Simulation summary

Compound  System  Theory  Remark  ⟨d⟩ of the stretching bonds [Å]
alpha-cristobalite SiO2 (101) surface carrying 4.9 × 10¹⁴ single silanols/cm²  band of the Hf-N stretch of N bonded to two C and Hf (mixed with the skeletal bend at N bonded to two C and Hf; the lower in wavenumber of 2 such; one mode per cell) at the reacting site after the step O-H* + HfCp(NMe2)3 → O-Hf(C5H5)(NMe2)2* + HNMe2, 1.6 nm² cell  rev-vdW-DF2  the product may have lower forms  2.122